Calculated properties

[r²SCAN+rVV10] zinc-blende GaAs(331) (remark: may be polar): surface energy = 1.13 J/m2 [expt.: GaAs (F-43m): surface energy = 0.73 J/m² (single crystal, (110) face, indentation bend fracture)]
[r²SCAN] Ti4PdZn [P4/mmm, no. 123]: magnetic moment per atom = 0.00 μ_B/atom
[r²SCAN] LiSrSb [Pnma, no. 62]: magnetic moment per atom = 0.00 μ_B/atom
[r²SCAN, quasi-harmonic to first order] CoTi4S8 [C2/m, no. 12]: average linear CTE at 300 K (r2SCAN) = 15.7 10⁻⁶/K, mean linear CTE (300–1000 K, r2SCAN) = 16.9 10⁻⁶/K, Grüneisen γ (300 K, r²SCAN) = 1.33, (∂P/∂T)_V at 300 K (r2SCAN) = 2.78 MPa/K
[r²SCAN+D4] LiBiGe3Te5 [R3m, no. 160]: volume per atom = 28.5 Å3/atom
[r²SCAN] Ag3Ga [P-6m2, no. 187]: G = 31 GPa, E = 85 GPa
[r²SCAN] alpha-Cr5Al8: magnetic moment per atom = 0.14 μ_B/atom
[r²SCAN] Fe4Ni [I4/m]: volume per atom = 11.6 Å3/atom